DFT results

With DFT-r2SCAN, we obtain for a Ga atom (with a share of the trapped electrons; neighbours O at 1.87, 1.88 and 1.93 Å; nearest metal In at 2.95 Å; 3.69 Å from the defect) at interstitial H (charge -1; as a hydroxyl; nearest metals Ga at 2.2 Å, Ga at 2.5 Å, Ga at 2.7 Å, Zn at 2.8 Å and In at 3.0 Å) in amorphous InGaZnO4 (remark: such values missed their lab check; a learned potential made the glass; metals trap two of the electrons, and in HSE06 such forms are almost never as stable as charge +1; includes a lasting rearrangement of the glass) a C_Q (e²qQ/h) of ⁷¹Ga of 14.3 MHz and a quadrupolar asymmetry parameter ηQ of 0.33.